According to r2SCAN+rVV10, YReC (P4_2/mmc, no. 131) has an average C_abs/V of a small sphere in water (λ = 700–1350 nm) of 4.0 μm² per μm³ and an average C_abs/V of a small sphere in water (λ = 400–700 nm) of 21.0 μm² per μm³.
According to LDA, NaCaScF6 (P3, no. 143) (compare: mixture) has a V_LDA of 10.53 A^3/atom and a LDA formation energy of -3.930 eV per atom.
At the r2SCAN with independent particles and r2SCAN's gap, at long wavelengths level, SrP (Immm, no. 71) (gap: own, wavelength: 589, thickness: 500) shows a static refractive index in the independent-particle approximation of 2.65 and an IPA birefringence Δn(0) in the static limit of 0.382.
At the r²SCAN level, NaNbMoO6 (P1, no. 1) shows a formation energy of -2.4 eV per atom.